Simulation summary

| formula | system | theory | remark | gas-phase electronic part of the Gibbs energy barrier at 25 °C [kJ/mol] | continuum solvation part of the Gibbs energy barrier at 25 °C [kJ/mol] | zero-point part of the Gibbs energy barrier at 25 °C [kJ/mol] | thermal enthalpy part of the Gibbs energy barrier at 25 °C [kJ/mol] | entropic (-TΔS) part of the Gibbs energy barrier at 25 °C [kJ/mol] |
|---|---|---|---|---|---|---|---|---|
| aqueous oxidation of the Si-H bond of Si-H at a corner of a ten-atom cage cut from silicon and capped with H, as on a (111) face (a cluster model of silicon) by H2O2 with F⁻ | 3 extra explicit H2O, preassociated etchant at 1 mol/L, multistep oxidation | ωB97M-V/SMD//B3LYP-D4 | this method missed its lab check | 3.1 | 87.9 | -10.3 | 2.5 | 48.9 |
| wet-etch cleavage of the Si-C bond of SiF<sub>3</sub>-C<sub>6</sub>H<sub>5</sub> by HF<sub>2</sub>⁻ in water (cluster stand-in for an as-deposited or plasma-exposed low-k film) | 3 additional explicit H₂O, etchant at 1 mol L⁻¹, associative reaction path | ωB97M-V/SMD//B3LYP-D4 | this method missed its lab check | 178.4 | -87.9 | -9.4 | -2.3 | 6.7 |
| the aqueous cleavage of the Sn-O bond of Sn(OH)3-OIn(OH)2(H2O) (a cluster model of an oxide of In, Ga, Zn or Sn, such as IGZO or ITO) by H2O2 (keeping its O-O bond) | 3 further explicit waters, etchant at 1 mol/L, a path on which the metal first binds the new group | ωB97M-V/SMD//B3LYP-D4 | this method missed its lab check; the metal has fewer neighbors than in many solids, so may react far more easily than its film; the metal may hold too few waters; ωB97M-V's barriers on metals are below measured ones; forms with a further bridge, which can be much lower, were left out | 0.4 | 48.5 | 1.7 | -3.6 | 6.8 |
| H<sub>2</sub>O<sub>2</sub>-mediated Hf–O bond scission in the HfO<sub>2</sub> model cluster Hf(OH)<sub>2</sub>F-OHf(OH)<sub>3</sub> in water without cleavage of the etchant's O–O bond | pathway with the entering group first bound to the metal, at 1 M etchant with 3 more explicit waters | ωB97M-V/SMD//B3LYP-D4 | this method missed its lab check; the metal has fewer neighbors than in many solids, so may react far more easily than its film; the metal may hold too few waters; ωB97M-V's barriers on metals are below measured ones; forms with a further bridge, which can be much lower, were left out | 75.6 | -12.8 | 1.3 | -2.2 | 2.5 |
| the aqueous cleavage of the Si-O bond of Si(OSiH3)F2-OSiH3 (a cluster model of SiO2) by H3PO4 | 1 further explicit water, etchant at 1 mol/L, associative path | ωB97M-V/SMD//B3LYP-D4 | this method missed its lab check | -8.1 | 4.9 | -2.3 | -3.6 | 64.6 |
| the aqueous oxidation of the Si-H bond of Si(OSiH3)2(SiH3)-H (a cluster model of silicon's native oxide) by H2O2 with HCl | 3 further explicit waters, etchant at 1 mol/L, its parts already together, one-step oxidation | ωB97M-V/SMD//B3LYP-D4 | this method missed its lab check | 97.8 | -29.1 | 0.5 | -0.6 | 57.5 |
| breaking of the Ge-Si bond in a cluster model of SiGe, Ge(SiH<sub>3</sub>)(OH)<sub>2</sub>-SiH<sub>3</sub>, on reaction with HF in the aqueous phase | direct mechanism with no adduct intermediate, 2 additional explicit waters, etchant concentration 1 mol/L | ωB97M-V/SMD//B3LYP-D4 | this method missed its lab check; ωB97M-V's barriers for Ge and SiGe are far above those from measured etch rates | 133.8 | -27.3 | 1.4 | -1.6 | 51.6 |
| the aqueous cleavage of the Si-O bond of Si(OH)-O at a corner of the cube Si8O12, whose other corners bear H (a cluster model of SiO2) by F⁻ | 3 further explicit waters, etchant at 1 mol/L, associative path | ωB97M-V/SMD//B3LYP-D4 | this method missed its lab check | -115.3 | 99.9 | 13.3 | -4.3 | 68.4 |
| Cl⁻-mediated splitting of MoO<sub>2</sub>(OH)-OMoO<sub>2</sub>OH (MoO<sub>3</sub> model cluster) at its Mo–O bond under aqueous conditions | pathway with the entering group first bound to the metal, at 1 M etchant with 3 more explicit waters | ωB97M-V/SMD//B3LYP-D4 | this method missed its lab check; the vibrations don't confirm a saddle; the metal has fewer neighbors than in many solids, so may react far more easily than its film; the metal may hold too few waters; ωB97M-V's barriers on metals are below measured ones; forms with a further bridge, which can be much lower, were left out | 43.8 | 5.9 | -7.5 | -2.2 | 1.8 |
| Ge–H oxidation reaction between the germanium model cluster Ge(GeH<sub>3</sub>)<sub>3</sub>-H and H<sub>2</sub>SO<sub>5</sub> in water | one-step oxidation mechanism, with 3 additional explicit waters, etchant as a preformed complex at 1 M | ωB97M-V/SMD//B3LYP-D4 | this method missed its lab check; B3LYP-D4 and ωB97M-V disagree, so the saddle may be misplaced; probably too high, as this functional overestimates saddles with a long O-O bond; ωB97M-V's barriers for Ge and SiGe are far above those from measured etch rates | 84.3 | -14.1 | -6.6 | 3.1 | 48.3 |
| F⁻-mediated splitting of Si(GeH<sub>3</sub>)(OH)<sub>2</sub>-GeH<sub>3</sub> (SiGe model cluster) at its Si–Ge bond under aqueous conditions | no extra explicit H2O, [etchant] = 1 M, associative mechanism | ωB97M-V/SMD//B3LYP-D4 | this method missed its lab check; with so few waters the barrier may be far off; ωB97M-V's barriers for Ge and SiGe are far above those from measured etch rates | -42.2 | 48.3 | 6.9 | -2.9 | 7.4 |
| H<sub>3</sub>PO<sub>4</sub>-facilitated reaction of water with SiH<sub>3</sub>-H that breaks the Si–H bond in aqueous solution | direct mechanism with no adduct intermediate, 3 additional explicit waters, etchant concentration 1 mol/L | ωB97M-V/SMD//B3LYP-D4 | this method missed its lab check | 89.2 | -0.8 | 0.3 | -3.2 | 44.8 |
| splitting of the silicon model compound SiF<sub>3</sub>-Si(OH)<sub>3</sub> at the Si-Si bond by the OH⁻ anion in water | 3 additional explicit H₂O, etchant at 1 mol L⁻¹, associative reaction path | ωB97M-V/SMD//B3LYP-D4 | this method missed its lab check | 13.9 | 85.4 | -6.0 | 1.0 | -6.0 |
| water-induced rupture of the Ge–Ge bond in the model germanium cluster GeH(GeH<sub>3</sub>)<sub>2</sub>-GeH<sub>3</sub> with the aid of NH<sub>3</sub> in aqueous medium | direct mechanism with no adduct intermediate, 3 additional explicit waters, etchant concentration 1 mol/L | ωB97M-V/SMD//B3LYP-D4 | this method missed its lab check; ωB97M-V's barriers for Ge and SiGe are far above those from measured etch rates | 119.4 | -15.2 | -9.3 | -0.1 | 53.4 |
| Si-O scission by HO<sub>2</sub>⁻(aq) (no O-O scission in the anion, SiO<sub>2</sub> modeled as the cluster SiF<sub>3</sub>-OSi(OH)<sub>3</sub>) | 3 additional explicit H₂O, etchant at 1 mol L⁻¹, associative reaction path | ωB97M-V/SMD//B3LYP-D4 | this method missed its lab check | 118.8 | -77.8 | -5.2 | -7.2 | 16.5 |
| aqueous Si–N bond cleavage in Si(NHSiH<sub>3</sub>)<sub>2</sub>F-NHSiH<sub>3</sub> (Si3N4 cluster model) by H2O with the assistance of H<sub>2</sub>SO<sub>4</sub> | 3 additional explicit water molecules, 1 M preassociated etchant, associative pathway | ωB97M-V/SMD//B3LYP-D4 | this method missed its lab check; another of the molecules may react from a side branch more easily; ωB97M-V's Si-N barriers are far below those from measured etch rates | -22.7 | 48.7 | 1.7 | -6.5 | 13.5 |